{"compound": "layered lithium cobalt oxide", "system": "(0001) plane strained biaxially by +1%", "method": "GGA-PBE", "remark": "doubtful", "mean high-frequency relative permittivity": 8.632, "orientationally averaged refractive index in the long-wavelength limit": 2.938}
{"compound": "zinc-blende gallium nitride", "space_group": "F-43m", "system": "(001) plane strained biaxially by +0.75%", "method": "PBE+D3(BJ)", "mean high-frequency relative permittivity": 6.164, "orientationally averaged refractive index in the long-wavelength limit": 2.483, "experimental value": "unstrained GaN (zinc blende, F-43m): electronic permittivity 5.35 (single crystal, 300 K); unstrained GaN (zincblende, F-43m): refractive index 2.3 (at 1550 nm)"}